Computed values

formula	case	theory	remark	result
ZnO	Ag–vacancy defect pair (Ag<sub>Zn</sub>–V<sub>Zn</sub>), charge -2, spin 1/2, about Cs symmetry, nucleus: O with 2 Zn at 1.89 Å and 1 Ag at 1.97 Å, 1.97 Å from the atom with the most spin	r2SCAN on HSE06 geometries	the sign means little, as η is near 1	quadrupole coupling eQVzz/h of ¹⁷O 5.59 MHz
anatase TiO<sub>2</sub>	Cr replacing Ti, charge 0, spin 1, about C2v symmetry, nucleus: O with 3 Ti at 1.93 to 1.98 Å, 3.8 Å from the atom with the most spin, mean of 4 alike	r2SCAN on HSE06 geometries	-	quadrupole coupling eQVzz/h of ¹⁷O -1.01 MHz; net spin on the atom (in its Voronoi cell) -0.004 electrons